Simulation summary

With GGA-PBEsol, we obtain for Ga_In⁰ (site 2 of 2) in trigonal In₂GaAs₃ (No. 156) (24-atom cell) an average outward breathing displacement of the defect's nearest neighbours of -0.127 Å and a largest host-atom relaxation distance of 0.144 Å. With GGA-PBE, we obtain for Vac_Al⁰ (site 2 of 3) in monoclinic GaAl₅P₂As₄ (No. 8) (36-atom cell) an average outward breathing displacement of the defect's nearest neighbours of -0.057 Å and a largest host-atom relaxation distance of 0.235 Å. Calculations on a neutral Co vacancy in IrCoAl2 (P4/mmm) (32-atom cell) with GGA-PBEsol yield an average outward breathing displacement of the defect's nearest neighbours of -0.049 Å and a largest host-atom relaxation distance of 0.049 Å. With GGA-PBEsol, we obtain for Vac_O⁰ (site 4 of 6) in orthorhombic ordered Hf₀.₂₅Zr₀.₇₅O₂ (No. 38) (24-atom cell) an average outward breathing displacement of the defect's nearest neighbours of -0.044 Å and a largest host-atom relaxation distance of 0.097 Å. Calculations on Vac_Mg⁰ (site 1 of 7) in orthorhombic LiMg₁₄Zr (No. 38) (32-atom cell) with r²SCAN yield an average outward breathing displacement of the defect's nearest neighbours of -0.023 Å and a largest host-atom relaxation distance of 0.045 Å. With GGA-PBE, we obtain for Vac_Y⁰ in rhombohedral YNbC₂ (No. 166) (28-atom cell) an average outward breathing displacement of the defect's nearest neighbours of 0.068 Å and a largest host-atom relaxation distance of 0.080 Å. Calculations on a neutral Nb vacancy (next to 3 C and 3 N) in Nb3CN2 (P-6m2) (24-atom cell) with GGA-PBEsol yield an average outward breathing displacement of the defect's nearest neighbours of 0.114 Å and a largest host-atom relaxation distance of 0.137 Å. With GGA-PBEsol, we obtain for Si_Co⁰ in fluorite-type cobalt disilicide (24-atom cell) an average outward breathing displacement of the defect's nearest neighbours of 0.144 Å and a largest host-atom relaxation distance of 0.144 Å. With r²SCAN, we obtain for Vac_N⁰ (site 1 of 2) in beta-trisilicon tetranitride (28-atom cell) an average outward breathing displacement of the defect's nearest neighbours of -0.078 Å and a largest host-atom relaxation distance of 0.080 Å. Calculations on Vac_Al⁰ (site 1 of 3) in rhombohedral ordered Ga₀.₅Al₁.₅O₃ (No. 146) (40-atom cell) with r²SCAN yield an average outward breathing displacement of the defect's nearest neighbours of 0.174 Å and a largest host-atom relaxation distance of 0.372 Å. With GGA-PBE, we obtain for Vac_Mg⁰ (next to 2 In and 10 Mg) in hexagonal Mg₅In (No. 189) (36-atom cell) an average outward breathing displacement of the defect's nearest neighbours of -0.038 Å and a largest host-atom relaxation distance of 0.079 Å. Calculations on Vac_Ga⁰ (site 6 of 6) in monoclinic Ga₆P₅As (No. 8) (36-atom cell) with GGA-PBE yield an average outward breathing displacement of the defect's nearest neighbours of 0.011 Å and a largest host-atom relaxation distance of 0.522 Å. With LDA, we obtain for Vac_O⁰ (next to 2 Ge and 1 Sn) in monoclinic ordered Sn₀.₂₅Ge₀.₅Si₀.₂₅O₂ (No. 12) (36-atom cell) an average outward breathing displacement of the defect's nearest neighbours of -0.129 Å and a largest host-atom relaxation distance of 0.525 Å. Calculations on a neutral Lu vacancy (6-fold site) in GaLuO3 (Cm) (30-atom cell) with GGA-PBEsol yield an average outward breathing displacement of the defect's nearest neighbours of 0.195 Å and a largest host-atom relaxation distance of 0.369 Å. With LDA, we obtain for Vac_Cu⁰ in rhombohedral CuGaGe₂O₆ (No. 146) (40-atom cell) an average outward breathing displacement of the defect's nearest neighbours of 0.020 Å and a largest host-atom relaxation distance of 0.177 Å. Calculations on C_Si⁰ (3-fold site) in monoclinic Ge₅Si₂C₅ (No. 6) (24-atom cell) with GGA-PBEsol yield an average outward breathing displacement of the defect's nearest neighbours of -0.050 Å and a largest host-atom relaxation distance of 0.331 Å.